DFT results

formula, case, functional, remark, "strongest-binding-site segregation energy, relative to the most stable site in bulk Rh (negative if bound) [eV]"
fcc Rh Σ9 (114)[1-10] symmetrical tilt grain boundary containing Si, GB solute coverage = 0.82 atoms nm⁻², RPBE, the same calculation in r2SCAN missed its lab check, -0.40